When O2 on clean Nb(110) (coverage 0.81 per nm², reacted: split into 2 × O (on Nb), 1 O-O bond opened) is calculated with vdW-DF2, the shortest bond from adsorbate O to surface Nb is 2.06 Å.